Calculated properties

Pt3In2 [P63/mmc], Ga substituting for Pt, 1 in 24 | DFT (r2SCAN) | lattice constant a 5.606 Å | lattice constant c 13.98 Å | mean distance from the doped site to its 11 nearest neighbours 2.891 Å | change in volume per atom 0.599 %
EuBi₂O₄Br [P4/mmm], Ti replacing Eu, 1 in 4 | DFT (PBEsol) | substitution energy 0.55 eV
K₂AgNiBr₆ [R3̄], (101̄0) slab, 4.2 Å film | hybrid DFT (HSE06) | largest spin moment on one atom 1.675 μB
Ti₅Mo₃ [Pmm2] | PET-OMAD-S (machine-learned potential) (remark: doubtful: the cell is unstable against strain in DFT) | shear modulus (Hill average) 31.53 GPa | Young's modulus (Hill average) 87.71 GPa | Poisson's ratio (Hill average) 0.391 | longitudinal speed of sound in a polycrystal 5.048 km/s | transverse speed of sound in a polycrystal 2.137 km/s | elastic Debye temperature 286.4 K
Ag2In [P-6m2], Sn substituting for In (site 1 of 3), 1 in 16 | OFR2 (remark: doubtful) | density of states within about 0.4 eV of the Fermi level 0.265 states/eV per atom
Ru3Ir [P63/mmc], Fe substituting for Ru, 1 in 18 | GAM | density of states within about 0.4 eV of the Fermi level 0.926 states/eV per atom | spin polarisation near the Fermi level 2.49 % | net spin moment of the cell 2.744 μB | largest spin moment on one atom 2.910 μB
Ru₇Rh₅ [P3m1] | hybrid DFT (HSE06) (remark: doubtful: the cells may be in different spin or electronic states, so their differences needn't come from the stated change) | density of states within about 0.4 eV of the Fermi level 0.812 states/eV per atom
Hf₃ZrCN₃ [Pm3̄m] | DFT (r2SCAN) | lattice constant a 4.561 Å
Mo₅Si₃ [C2/c], Hf replacing Mo (15-fold site), 1 in 20 | MACE-MPA-0 (machine-learned potential) | substitution energy -0.64 eV
CdSbO₂Cl [P2₁/m], (010) slab, 12.0 Å film | hybrid DFT (HSE06) | calculated smallest direct gap 3.530 eV
LaBS3 [P21/m] | DFT (PBEsol) (remark: without LO-TO splitting) | highest zone-center phonon frequency 868 cm⁻¹
Zr₂Ta₃Si₄ [P2₁/c], (010) slab, 3.4 Å film | r²SCAN+SOC (remark: doubtful: it includes the strain energy of another functional's geometry) | surface energy 2.62 J/m²
ordered Sn₀.₅Ge₀.₅Se₂ [P4̄2c] | DFT (PBEsol) | elastic constant C13 23.95 GPa | elastic constant C33 34.78 GPa | elastic constant C44 18.47 GPa | Poisson's ratio (Hill average) 0.318 | longitudinal speed of sound in a polycrystal 2.588 km/s | transverse speed of sound in a polycrystal 1.337 km/s
Hf2WSi2 [P4/mbm] | DFT (r2SCAN) | lattice constant a 6.643 Å | lattice constant c 3.741 Å | density 12.01 g/cm³ | mean distance to the nearest neighbour 2.538 Å | shortest distance between two atoms 2.403 Å
ordered Sn₀.₃₇₅Si₀.₆₂₅ [I4̄2m], C replacing Sn (site 1 of 2), 1 in 15 | RS-DDH | calculated widest gap near the Fermi level 0.892 eV | calculated gap between filled and empty levels 0.892 eV
Li₄SeO₅ [C2/c], (001) slab, 7.8 Å film | HSE12s | calculated band gap 5.29 eV
Sb₂Te₅ [C2/m] | MACE-MPA-0+D3(BJ) (machine-learned potential) (remark: doubtful: it relaxed to a cell whose proportions differ from the given one's by over 8%) | volume 32.7 Å³ per atom
TaTi₅ [P6/mmm] | PET-OMat-S (machine-learned potential) | bulk modulus 121 GPa
CuAu₅Ag₂In₆Sn₂ [Fmm2] | SG4 (remark: doubtful: it includes the strain energy of another functional's geometry) | formation energy -0.13 eV per atom
SnGe₁₁ [Pmm2], neutral Sn-on-Ge antisite defect (site 5 of 7), 24-atom cell | mBEEF | density of states within about 0.4 eV of the Fermi level 0.027 states/eV per atom
MgSc2Au2 [P4/mbm], (100) surface, 11.5 Å film | BLYP | calculated band gap 0.00 eV
TiNbMo₂N₄ [P6̄m2], (112̄0) slab, 5.7 Å film | r²SCAN+SOC | work function 3.58 eV
Cs₂Rb₂AgAu₃S₂Se₂ [P1] | AM05 (remark: doubtful: it includes the strain energy of another functional's geometry) | energy of mixing from CsRbAg2SSe and CsRbAu2SSe in the Amm2 structure -4.481 meV/atom
InGa₂Al₂P₅ [Cm], neutral missing P atom (next to 1 Al, 2 Ga and 1 In), 30-atom cell, from the pure elements | DFT (PBEsol) | formation energy 3.25 eV
Hf₅Te₄ [I4/m], (101) slab, 14.1 Å film | DFT (r2SCAN) | surface energy 1.18 J/m²
Au₃Zn₁₃ [Amm2], neutral N interstitial defect, 32-atom cell, Zn-rich | PET-MAD-S 1.6 (machine-learned potential) | formation energy 1.06 eV
Ni₃InAl₂, (110) film, about 8 Å thick (on the ordered crystal's own axes) | DFT (PBEsol) | lattice constant a 4.134 Å | lattice constant b 8.979 Å | mean distance to the nearest neighbour 2.446 Å | height between the outermost atoms 6.777 Å
Ca₄Sn₃GeN₈ [R3̄m], Sb replacing Sn, 1 in 6 | hybrid DFT (HSE06) (remark: doubtful: it includes the strain energy of another functional's geometry) | substitution energy 2.15 eV
Ga7AsSb6 [Imm2], neutral As-on-Sb antisite (site 2 of 3), 28-atom cell, from the pure elements | PET-OMAD-S (machine-learned potential) | formation energy -0.25 eV
CaLa₂Ir [R3m] | vdW-DF3-opt1 | density of states within about 0.4 eV of the Fermi level 1.028 states/eV per atom
RbVO₃ [Pbcm], (010) slab, 17.0 Å film | BLYP | ionization potential 5.76 eV
Co₅Ni₃Ag₂ [P3m1] | WC (remark: doubtful: it includes the strain energy of another functional's geometry) | formation energy 0.23 eV per atom